formula & symmetry & theory & abs. cross section per particle volume (small sphere in water, 400–700 nm) [μm²/μm³] & abs. cross section per particle volume (small sphere in water, 700–1350 nm) [μm²/μm³] \\
\hline
LaMg2Ga2 & P4/mmm & DFT (r2SCAN) & 21 & 4.9 \\
Mg-Zn-Ga compound MgZn$_{6}$Ga$_{6}$ & No. 71 & DFT (r2SCAN) & 4.0 & 1.2 \\
Mg-Zn compound MgZn$_{3}$ & No. 194 & DFT (r2SCAN) & 5.0 & 1.5 \\
Ca2Cu3AgGe4 & P-4m2 & DFT (r2SCAN) & 28 & 4.2 \\
strontium cobalt silicide SrCo$_{2}$Si & No. 194 & DFT (r2SCAN) & 20 & 6.2 \\
SrCaBiF2 & I4mm & DFT (r2SCAN) & 39 & 2.1 \\
barium indium bismuth arsenide Ba$_{2}$In$_{2}$Bi$_{2}$As & No. 12 & r²SCAN+rVV10 & 21 & 5.4 \\
magnesium silver zinc antimonide MgAg$_{7}$Zn$_{2}$Sb$_{2}$ & No. 65 & DFT (r2SCAN) & 15 & 3.9 \\